Computed values

r2SCAN meta-GGA gives In1 La1 Ni1 Rh1 [Pmma, no. 51] a hyperbolic window width of 0.00 eV and an average interband dielectric loss factor ε″ over the 800–2500 nm band of 36. r2SCAN+rVV10 predicts that Bi4 Pd1 Pt3 Sr2 [P-4m2, no. 115] has a hyperbolic window width of 0.00 eV and an average interband dielectric loss factor ε″ over the 800–2500 nm band of 32. r2SCAN meta-GGA gives Ag1 La2 Pt4 Si3 [P-4m2, no. 115] a hyperbolic window width of 0.00 eV and an average interband dielectric loss factor ε″ over the 800–2500 nm band of 32. r2SCAN meta-GGA gives Nb1 Ru2 Y2 [Immm, no. 71] a hyperbolic window width of 0.00 eV and an average interband dielectric loss factor ε″ over the 800–2500 nm band of 41.